Q: What does r2SCAN with spin–orbit coupling give for free carriers (electrons) in CoNbSn in #216 (remark: The undoped crystal's own electrons and holes change the coefficient by 10 μV/K or more up to 10¹⁹ per cm³ at 900 K, and the second set's often at heavier doping and lower temperature too. Those values hang on the gap, and on giving electrons and holes the same relaxation time. HSE06 gives these bands a gap of 1.41 eV)?
A: The Seebeck coefficient at 900 K (doping 1e+18 per cm³) is -365 μV/K, the Seebeck coefficient at 900 K (doping 1e+19 per cm³) is -592 μV/K, the Seebeck coefficient at 900 K (doping 1e+20 per cm³) is -406 μV/K and the Seebeck coefficient at 900 K (doping 1e+21 per cm³) is -217 μV/K.

Task: estimate the r2SCAN with spin–orbit coupling result for p-type conduction in As2BaCaMg in #36 (remark: The undoped crystal's own electrons and holes change the coefficient by 10 μV/K or more up to 10¹⁸ per cm³ at 900 K, and the second set's often at heavier doping and lower temperature too. Those values hang on the gap, and on giving electrons and holes the same relaxation time. r2SCAN usually makes a gap too narrow. HSE06 gives these bands a gap of 1.19 eV).
Answer: Seebeck coefficient at 900 K (doping 1e+18 per cm³) 556 μV/K, Seebeck coefficient at 900 K (doping 1e+19 per cm³) 396 μV/K, Seebeck coefficient at 900 K (doping 1e+20 per cm³) 214 μV/K and Seebeck coefficient at 900 K (doping 1e+21 per cm³) 86 μV/K

Task: estimate the HSE06 with spin–orbit coupling result for free carriers (electrons) in Au2P4Sr in #70.
Answer: Seebeck coefficient at 900 K (doping 1e+18 per cm³) 61 μV/K, Seebeck coefficient at 900 K (doping 1e+19 per cm³) -116 μV/K, Seebeck coefficient at 900 K (doping 1e+20 per cm³) -267 μV/K and Seebeck coefficient at 900 K (doping 1e+21 per cm³) -104 μV/K

Task: estimate the HSE06 with spin–orbit coupling result for p-type conduction in Pt4Sb4Ti3 in #121.
Answer: Seebeck coefficient at 900 K (doping 1e+18 per cm³) 763 μV/K, Seebeck coefficient at 900 K (doping 1e+19 per cm³) 577 μV/K, Seebeck coefficient at 900 K (doping 1e+20 per cm³) 380 μV/K and Seebeck coefficient at 900 K (doping 1e+21 per cm³) 189 μV/K

Q: What does HSE06 with spin–orbit coupling give for p-type conduction in GeNa2S3 in #14?
A: The Seebeck coefficient at 900 K (doping 1e+18 per cm³) is 690 μV/K, the Seebeck coefficient at 900 K (doping 1e+19 per cm³) is 492 μV/K, the Seebeck coefficient at 900 K (doping 1e+20 per cm³) is 298 μV/K and the Seebeck coefficient at 900 K (doping 1e+21 per cm³) is 130 μV/K.

Task: estimate the r2SCAN with spin–orbit coupling result for holes in 2H-LiNbS2 in P63/mmc (remark: The undoped crystal's own electrons and holes change the coefficient by 10 μV/K or more up to 10¹⁸ per cm³ at 900 K, and the second set's often at heavier doping and lower temperature too. Those values hang on the gap, and on giving electrons and holes the same relaxation time. r2SCAN usually makes a gap too narrow. HSE06 gives these bands a gap of 1.13 eV).
Answer: Seebeck coefficient at 900 K (doping 1e+18 per cm³) 258 μV/K, Seebeck coefficient at 900 K (doping 1e+19 per cm³) 366 μV/K, Seebeck coefficient at 900 K (doping 1e+20 per cm³) 192 μV/K and Seebeck coefficient at 900 K (doping 1e+21 per cm³) 92 μV/K

Q: What does r2SCAN with spin–orbit coupling give for free carriers (electrons) in HfN4Ti2 in #63 (remark: The undoped crystal's own electrons and holes change the coefficient by 10 μV/K or more up to 10²⁰ per cm³ at 300 K, up to 10²⁰ at 600 K and up to 10²¹ at 900 K, and the second set's often at heavier doping and lower temperature too. Those values, of which some even have their sign reversed, hang on the overlap, and on giving electrons and holes the same relaxation time. r2SCAN can close a real gap. HSE06 gives these bands no gap)?
A: The Seebeck coefficient at 900 K (doping 1e+18 per cm³) is 2 μV/K, the Seebeck coefficient at 900 K (doping 1e+19 per cm³) is 2 μV/K, the Seebeck coefficient at 900 K (doping 1e+20 per cm³) is -3 μV/K and the Seebeck coefficient at 900 K (doping 1e+21 per cm³) is -44 μV/K.

Q: What does HSE06 with spin–orbit coupling give for free carriers (electrons) in Se4SnTe in #10?
A: The Seebeck coefficient at 900 K (doping 1e+18 per cm³) is 15 μV/K, the Seebeck coefficient at 900 K (doping 1e+19 per cm³) is -33 μV/K and the Seebeck coefficient at 900 K (doping 1e+20 per cm³) is -135 μV/K.

Task: estimate the r2SCAN with spin–orbit coupling result for free carriers (electrons) in silver(I) oxalate (AgCO2) in #14.
Answer: Seebeck coefficient at 900 K (doping 1e+18 per cm³) -856 μV/K, Seebeck coefficient at 900 K (doping 1e+19 per cm³) -658 μV/K, Seebeck coefficient at 900 K (doping 1e+20 per cm³) -460 μV/K and Seebeck coefficient at 900 K (doping 1e+21 per cm³) -265 μV/K

Q: What does r2SCAN with spin–orbit coupling give for p-type conduction in zinc hexafluorostannate (ZnSnF6) in #148?
A: The Seebeck coefficient at 900 K (doping 1e+18 per cm³) is 864 μV/K, the Seebeck coefficient at 900 K (doping 1e+19 per cm³) is 665 μV/K, the Seebeck coefficient at 900 K (doping 1e+20 per cm³) is 467 μV/K and the Seebeck coefficient at 900 K (doping 1e+21 per cm³) is 267 μV/K.

Task: estimate the HSE06 with spin–orbit coupling result for free carriers (electrons) in Ba2OTe in #129.
Answer: Seebeck coefficient at 900 K (doping 1e+18 per cm³) -528 μV/K, Seebeck coefficient at 900 K (doping 1e+19 per cm³) -331 μV/K and Seebeck coefficient at 900 K (doping 1e+20 per cm³) -150 μV/K

Q: What does r2SCAN with spin–orbit coupling give for free carriers (electrons) in O7TaY3 in #63?
A: The Seebeck coefficient at 900 K (doping 1e+18 per cm³) is -760 μV/K, the Seebeck coefficient at 900 K (doping 1e+19 per cm³) is -561 μV/K, the Seebeck coefficient at 900 K (doping 1e+20 per cm³) is -363 μV/K and the Seebeck coefficient at 900 K (doping 1e+21 per cm³) is -168 μV/K.

Task: estimate the r2SCAN with spin–orbit coupling result for p-type conduction in ordered InSb0.5P0.5 in #122 (remark: The undoped crystal's own electrons and holes change the coefficient by 10 μV/K or more up to 10¹⁸ per cm³ at 600 K and up to 10¹⁹ at 900 K, and the second set's often at heavier doping and lower temperature too. Those values, of which some even have their sign reversed, hang on the gap, and on giving electrons and holes the same relaxation time. r2SCAN usually makes a gap too narrow. HSE06 gives these bands a gap of 0.69 eV).
Answer: Seebeck coefficient at 900 K (doping 1e+18 per cm³) -49 μV/K, Seebeck coefficient at 900 K (doping 1e+19 per cm³) 379 μV/K, Seebeck coefficient at 900 K (doping 1e+20 per cm³) 237 μV/K and Seebeck coefficient at 900 K (doping 1e+21 per cm³) 104 μV/K

Task: estimate the r2SCAN with spin–orbit coupling result for p-type conduction in HfN2OZr in #107.
Answer: Seebeck coefficient at 900 K (doping 1e+18 per cm³) 778 μV/K, Seebeck coefficient at 900 K (doping 1e+19 per cm³) 580 μV/K, Seebeck coefficient at 900 K (doping 1e+20 per cm³) 382 μV/K and Seebeck coefficient at 900 K (doping 1e+21 per cm³) 185 μV/K

Task: estimate the r2SCAN with spin–orbit coupling result for p-type conduction in GeNbRh in #62 (remark: The undoped crystal's own electrons and holes change the coefficient by 10 μV/K or more up to 10²¹ per cm³ at 300 K, up to 10²¹ at 600 K and up to 10²¹ at 900 K, and the second set's often at heavier doping and lower temperature too. Those values hang on the overlap, and on giving electrons and holes the same relaxation time. HSE06 gives these bands no gap).
Answer: Seebeck coefficient at 900 K (doping 1e+18 per cm³) 13 μV/K, Seebeck coefficient at 900 K (doping 1e+19 per cm³) 13 μV/K, Seebeck coefficient at 900 K (doping 1e+20 per cm³) 15 μV/K and Seebeck coefficient at 900 K (doping 1e+21 per cm³) 30 μV/K

Q: What does HSE06 with spin–orbit coupling give for free carriers (electrons) in silver(I) selenide (Ag2Se) in #62?
A: The Seebeck coefficient at 900 K (doping 1e+18 per cm³) is -27 μV/K, the Seebeck coefficient at 900 K (doping 1e+19 per cm³) is -78 μV/K and the Seebeck coefficient at 900 K (doping 1e+20 per cm³) is -113 μV/K.